Calculated properties

manganese nitride (MnN) (P63mc) by r²SCAN (remark: the magnetic order is undecided) → magnetic moment per atom 0.00 μB per atom
bismuth palladium hafnium selenide (Bi2PdHfSe6) (P-1) by r2SCAN+rVV10 → magnetic moment per atom 0.00 μB per atom
manganese ruthenium oxide (MnRuO4) (P21/c) by r2SCAN+U → magnetic moment per atom 0.00 μB per atom
platinum rhodium telluride (PtRh3Te8) (P-3m1) by r²SCAN → magnetic moment per atom 0.00 μB per atom
scandium chromium arsenide (ScCr3As3) (P4/nmm) by r2SCAN+rVV10 (remark: the magnetic order is undecided) → magnetic moment per atom 0.00 μB per atom
nickel palladium selenide (Ni3Pd5Se2) (P1) by r²SCAN (remark: the magnetic order is undecided) → magnetic moment per atom 0.05 μB per atom
La2MgSnTe6 (P4mm) by r2SCAN+rVV10 → magnetic moment per atom 0.00 μB per atom
Cu2CdGeTeSe3 (Cm) by r2SCAN+rVV10 → magnetic moment per atom 0.00 μB per atom